Computed values

Within PBEsol, monoclinic ordered Mg₀.₅Zn₀.₅O [Cm] is found to have an effective mass of electrons of 0.26 m_e.
Within PBEsol, tetragonal Sr₂TiMoO₆ [I4/m] (ε_biax = -1% in the (110) plane) is found to have a cell volume per atom of 12 Å³/atom.
rock-salt strontium telluride [Fm-3m] was studied in PBEsol, where its cell volume per atom equals 36 Å³/atom.
tetragonal silicon dioxide (SiO₂) [I4₁/amd] was studied in LDA, where its calculated E_gap equals 5.7 eV. In experiments on SiO2 (phase not stated), the band gap is 9.0 eV (indirect).